DFT results

Q: What does DFT-r2SCAN give for ScPdZn (Pnma)?
A: The formation energy per atom is -0.72 eV atom⁻¹.

Q: What does DFT-HSE06 give for RbGeIO₆ (P312)?
A: The formation energy per atom is -1.03 eV atom⁻¹.

Q: What does r2SCAN+U give for Cd₂Mn₃O₈ (C2/m)?
A: The formation energy per atom is -1.76 eV atom⁻¹.

Q: What does DFT-r2SCAN give for Ba2LuOsO6 (Fm-3m)?
A: The formation energy per atom is -2.78 eV atom⁻¹.

Task: estimate the DFT-r2SCAN result for Sc₃Ni₂Al₄ (P6̄).
Answer: formation energy per atom -0.63 eV atom⁻¹

Task: estimate the DFT-r2SCAN result for anti-Ruddlesden–Popper Ca₄As₂O.
Answer: formation energy per atom -1.95 eV atom⁻¹

Q: What does r2SCAN+U give for barium pyrovanadate (P1̄)?
A: The formation energy per atom is -2.96 eV atom⁻¹.

Task: estimate the DFT-r2SCAN result for Tb₂MgS₄ (I4̄2d).
Answer: formation energy per atom -2.12 eV atom⁻¹

Task: estimate the DFT-r2SCAN result for SrMo2O4(PO4)2 (P21/c).
Answer: formation energy per atom -2.44 eV atom⁻¹

Task: estimate the DFT-r2SCAN result for Ti₅Os (Cmmm).
Answer: formation energy per atom -0.27 eV atom⁻¹

Q: What does r2SCAN+U give for CsCoO2 (Cmce)?
A: The formation energy per atom is -1.41 eV atom⁻¹.

Q: What does r2SCAN+rVV10 give for Sr₂Y₃Te₆ (C2/m)?
A: The formation energy per atom is -1.77 eV atom⁻¹.

Task: estimate the DFT-r2SCAN result for Zr₃Ni₄Ge₄ (Immm).
Answer: formation energy per atom -0.76 eV atom⁻¹

Task: estimate the DFT-r2SCAN result for Ge₃Te₄ (C2/m).
Answer: formation energy per atom -0.02 eV atom⁻¹

Task: estimate the DFT-r2SCAN result for CaMn2P2 (P-3m1).
Answer: formation energy per atom -0.99 eV atom⁻¹

Q: What does DFT-r2SCAN give for Sc₄ZnGa₃ (R3̄m)?
A: The formation energy per atom is -0.60 eV atom⁻¹.

Q: What does DFT-r2SCAN give for MgNi2O3(O2) (Cmcm)?
A: The formation energy per atom is -1.22 eV atom⁻¹.

Q: What does r2SCAN+rVV10 give for Mg₃SeS₂ (Cc)?
A: The formation energy per atom is -1.58 eV atom⁻¹.

Task: estimate the r2SCAN+rVV10 result for NiRu₃Ga₄ (Im3̄m).
Answer: formation energy per atom -0.39 eV atom⁻¹

Q: What does DFT-HSE06 give for melilite-type Ba₂CdGe₂O₇?
A: The formation energy per atom is -2.18 eV atom⁻¹.

Task: estimate the DFT-r2SCAN result for GaSiO₃ (P3̄1m).
Answer: formation energy per atom -2.29 eV atom⁻¹

Task: estimate the DFT-r2SCAN result for Ta₄CoC₂ (Cmcm).
Answer: formation energy per atom -0.55 eV atom⁻¹

Task: estimate the r2SCAN+rVV10 result for Pb₃CdSe₄ (Cmmm).
Answer: formation energy per atom -0.64 eV atom⁻¹

Task: estimate the DFT-PBEsol result for Lu₂V₂O₇ (I4̄m2).
Answer: formation energy per atom -2.97 eV atom⁻¹

Q: What does DFT-r2SCAN give for Bi₄As₂Se₃ (P3̄m1)?
A: The formation energy per atom is -0.22 eV atom⁻¹.

Q: What does DFT-r2SCAN give for Rb₄HfO₄ (P1̄)?
A: The formation energy per atom is -2.22 eV atom⁻¹.

Task: estimate the DFT-r2SCAN result for irarsite (IrAsS) (P213).
Answer: formation energy per atom -0.70 eV atom⁻¹

Q: What does HSE06+D3 give for POBr3 (Pnma)?
A: The formation energy per atom is -0.82 eV atom⁻¹.
In the lab, POBr3 (Pnma) shows a formation enthalpy of -447.3 kJ/mol (298 K).

Q: What does DFT-r2SCAN give for LaAg₁₀Zn₂ (Fmmm)?
A: The formation energy per atom is -0.11 eV atom⁻¹.

Q: What does DFT-r2SCAN give for CaPtO₃ (Cmcm)?
A: The formation energy per atom is -1.80 eV atom⁻¹.

Q: What does DFT-r2SCAN give for beta-molybdenum diboride?
A: The formation energy per atom is -0.45 eV atom⁻¹.
In experiments on MoB2 (hexagonal, P6/mmm), the formation enthalpy is -0.333 eV/atom (298 K).

Q: What does DFT-r2SCAN give for Dy₃CS₂ (Immm)?
A: The formation energy per atom is -1.82 eV atom⁻¹.